- a Si vacancy with added 4 H near the interface of nitrided SiO2 on 4H-SiC(11-20), 2.2 Å into the 4H-SiC from interface 1: HISS (remark: one site in one model; the defect moves or rebonds away from this site; includes a wider rearrangement of the stack; not checked against measurements) −ΔE for the capture of 4 free H atoms, with q = +1 before and after capture 14.14 eV, −ΔE for the capture of 4 free H atoms, with q = 0 before and after capture 16.35 eV, binding energy (positive if bound) relative to 4 free H atoms (Fermi level at mid-gap of 4H-SiC) 16.28 eV